DFT results

compound  system  functional  dipole change Δμ per cell along the outward surface normal (TS minus starting surface) [e Å]  TS Hirshfeld charge (reacting F atom) [e]  TS Hirshfeld charge (reacting H atom) [e]  change in surface-normal dipole per cell with products adsorbed vs. the pre-reaction surface (outward positive) [e Å]
Si(100)-(2×1):F with one F per dimer atom  etch step (*Si)2(*SiF)SiF + HF(g) → (*Si)2SiF2 + *SiHF (HF breaking the Si-Si dimer bond; biaxially strained by -2%), periodic slab with a lateral area of 1.14 nm²  r2SCAN+rVV10  0.17  -0.05  0.12  0.09